{"formula": "RhPtAg2Al4", "sg": "P4mm", "xc": "DFT (LDA)", "density of states within about 0.2 eV of the Fermi level [states/eV per atom]": 0.346}
{"formula": "AgCu2VSe4", "sg": "P-42m", "xc": "sX-LDA", "calculated smallest direct gap [eV]": 1.617}
{"formula": "Cs2AuAs", "sg": "Cmcm", "xc": "DFT-HSE06", "calculated smallest direct gap [eV]": 1.586, "shear modulus (Hill average) [GPa]": 4.71, "Young's modulus (Hill average) [GPa]": 12.93, "Poisson's ratio (Hill average)": 0.372, "longitudinal speed of sound in a polycrystal [km/s]": 1.980, "transverse speed of sound in a polycrystal [km/s]": 0.895}
{"formula": "AlB4N5", "sg": "I-4", "case": "uniaxial [001] strain of +1.5%", "xc": "DFT-r2SCAN", "volume [Å³/atom]": 6.8}